DFT results

## SrNiN$_{3}$ (C2/m)
r²SCAN results
mean atoms-in-molecules (AIM) charge on Sr: 1.53 e
mean atoms-in-molecules (AIM) charge on Ni: 0.64 e
mean atoms-in-molecules (AIM) charge on N: -0.72 e

## MgAuAl (Pnma)
r²SCAN results
average volume per atom: 18.0 A^3/atom

## IrPt8 (I4/mmm)
r²SCAN results
atomisation energy per atom including spin-orbit effects: 5.25 eV/atom

## CuCrHfS$_{4}$ (P2$_{1}$/m)
r²SCAN results
plasma frequency ω$_{p}$: 1.31 eV
square root of the mean-square Fermi velocity: 2.30 ×10⁵ m/s
ρ$_{0λ}$ product: 73.3 ×10⁻¹⁶ Ω m²
minimum plasma energy ħω_p: 0.37 eV
plasma frequency along the direction where it is highest: 1.66 eV
product of resistivity and electron mean free path along the most favourable axis: 49.6 ×10⁻¹⁶ Ω m²

## C22H28Cd2Cl2N4O6 (P-1)
r²SCAN+SOC results
spin-orbit-induced spin splitting in the valence band: 0.00 meV
spin-splitting coefficient α$_{VB}$: 0.00 eV Å
conduction-electron spin splitting: 0.00 meV
spin-splitting coefficient α$_{CB}$: 0.00 eV Å

## LaPd$_{4}$Te$_{2}$ (P4$_{2}$/mnm)
r²SCAN results
11 component of the elastic stiffness tensor in Voigt notation: 139 GPa
12 component of the elastic stiffness tensor in Voigt notation: 101 GPa
13 component of the elastic stiffness tensor in Voigt notation: 93.7 GPa
33 component of the elastic stiffness tensor in Voigt notation: 169 GPa
44 component of the elastic stiffness tensor in Voigt notation: 35.5 GPa
66 component of the elastic stiffness tensor in Voigt notation: 35.5 GPa

## GeAsP (P1)
r²SCAN+rVV10 results
heat of formation: 0.10 eV/atom

## Ca(NH$_{3}$BH$_{3}$)$_{2}$(BH$_{4}$)$_{2}$ (Aea2)
r²SCAN+rVV10 results
average volume per atom: 7.8 A^3/atom